Simulation summary

Task: estimate the r2SCAN ΔSCF on r2SCAN+rVV10 geometries result for a surface Zn atom (bonded to 4 O; 1.3 Å below the adsorbate-free surface's top heavy atom; one of 2 alike) beside reacted acetylacetone (enol) (split into C5H7O2 (on Zn) and H (on O)) on hydroxylated wurtzite ZnO(0001) surface with 5.6 OH per nm² in bridge sites (0.92 nm⁻² coverage) (remark: the slab has an unscreened polarization field; other products may be lower).
Answer: final-state component of the Zn 2p3/2 CLS (referenced to the substrate line) 0.18 eV